Calculated properties

compound & system & functional & remark & A$_{iso}$(⁷⁵As) [MHz] & axial hyperfine interaction parameter b for ⁷⁵As (where A∥ = a + 2b) [MHz] \\
\hline
zinc blende gallium arsenide & O replacing As, charge 0, spin 1/2, about C3v symmetry, nucleus: As with 4 Ga at 2.45 to 2.46 Å, 10.08 Å from the atom with the most spin, mean of 3 alike & DFT-HSE06 & this charge is never the stable one; the isotropic part lacks core polarization; in a test radical the isotropic part was over 25% off the all-electron value & 8.34 & -0.22 \\